Simulation summary

compound & system & method & remark & result \\
\hline
Hf$_2$VSe$_6$ & nanosheet, -0.5% biaxial strain in its plane & PET-OMat-S (machine-learned potential) & - & strain energy E$_s$ 0.437 meV per atom; mean in-plane 2D stress (positive = tensile) -0.366 N/m \\
MnCuSSe & nanosheet & DFT (PBEsol) & not the ground state; doubtful & E$_{vac}$ − E$_F$ 4.98 eV \\